Computed values

Calculations on PbCu7Sb8F48 (Fm-3m) with DFT-r2SCAN yield a D_calc of 3.83 g/cm^3, a formation energy with respect to competing phases of 92 meV atom⁻¹, an atomisation energy per atom of 3.64 eV atom⁻¹ and a D(EF) of 0.06 per eV per atom.
With r²SCAN+rVV10, we obtain for Bi2AsS2(20-1) surface (C2/m) a χ (semilocal DFT) of 3.70 eV and a semilocal ionization energy of 4.15 eV.
Calculations on double perovskite La2NiIrO6 with r²SCAN+U yield an OH adsorption free energy of -0.66 eV, an overpotential for water oxidation to O₂ of 1.07 V, a ΔG(OH* → O*) of 1.67 eV and an absolute difference between 1.6 eV and the free energy change of the OH-to-O step of 0.07 eV.
With DFT-PBEsol, we obtain for Tb5SnTe4 (I4/m) a D_calc of 8.30 g/cm^3, a formation energy with respect to competing phases of 6 meV atom⁻¹ and a D(EF) of 0.43 per eV per atom.
With DFT-r2SCAN, we obtain for LiSn2P3 (Cmc21) a ΔHf of -0.22 eV atom⁻¹.
With RPBE, we obtain for CuAgAu2(102) surface (P4/mmm) a DFT-RPBE adsorption energy E_ads of O of 1.57 eV, a *OOH adsorption energy ΔE from RPBE of 3.94 eV and a ΔE(*O) − ΔE(*OOH) (GGA-RPBE) of -2.36 eV.
Calculations on Fe15Pt40Bi(010) surface (P1) with DFT-r2SCAN yield a specific surface energy of 1.78 J/m^2.
Calculations on La3OsO7 (Cmcm) with DFT-r2SCAN yield a rigidity modulus of 66 GPa and an E-modulus of 169 GPa.
With DFT-HSE06, we obtain for TlAgV2O6 (C2/c) an ion-clamped dielectric constant of 3.87, a min. optical phonon freq. (Γ point) of 24 cm^-1 and a frequency of the highest optical mode at the Γ point (LO–TO splitting included) of 1016 cm^-1.
With DFT-r2SCAN, we obtain for TiVRe2 (Fm-3m) a K0 of 273 GPa.
Calculations on ordered CdGeSb0.5P1.5 (C2) with r²SCAN+rVV10 yield a D_calc of 5.02 g/cm^3, a formation energy with respect to competing phases of 44 meV atom⁻¹ and an atomisation energy per atom of 3.11 eV atom⁻¹.
With BEEF-vdW, on RPBE's structures, we obtain for LaPt2Al2(001) surface (I4/mmm) (slab: large) a ΔE_CO* (BEEF-vdW) of -1.23 eV.